Q: What does HSE give for Ta_i in alpha-Al2O3 (lowest-energy configuration for each charge state) (remark: the same atoms are lower as another defect; a doubtful state; the supercell may bias an open shell's anisotropy; not checked against measurements)?
A: The transition level above the valence band top at a hydrostatic volume change of -1.5% (+4/+3) is 3.865 eV, the transition level above the valence band top at a hydrostatic volume change of +1.5% (+4/+3) is 3.840 eV, the transition level above the valence band top at -2% biaxial strain in the (001) plane (+4/+3) is 3.874 eV, the transition level above the valence band top at +2% biaxial strain in the (001) plane (+4/+3) is 3.640 eV, the transition level above the valence band top at -1% strain under uniaxial stress along [100] (+4/+3) is 3.854 eV and the transition level above the valence band top at +1% strain under uniaxial stress along [100] (+4/+3) is 3.814 eV.

Q: What does HSE give for Nb on Hf's site next to interstitial H in monoclinic HfO2 [P21/c] (in its lowest form at each charge) (remark: the supercell may bias an open shell's anisotropy; not checked against measurements)?
A: The transition level above the valence band top at a hydrostatic volume change of -1.5% (+1/0) is 3.568 eV, the transition level above the valence band top at a hydrostatic volume change of +1.5% (+1/0) is 3.607 eV, the transition level above the valence band top at -2% biaxial strain in the (001) plane (+1/0) is 3.670 eV, the transition level above the valence band top at +2% biaxial strain in the (001) plane (+1/0) is 3.551 eV, the transition level above the valence band top at -1% strain under uniaxial stress along [100] (+1/0) is 3.588 eV and the transition level above the valence band top at +1% strain under uniaxial stress along [100] (+1/0) is 3.562 eV.